First-principles data

compound	symmetry	case	method	remark	configurational energy (P-42m ordering taken as zero) [meV/atom]
SnGeSi6	Cm	Cm order with 50% unlike pairs	MS2	doubtful: it includes the strain energy of another functional's geometry	-4.383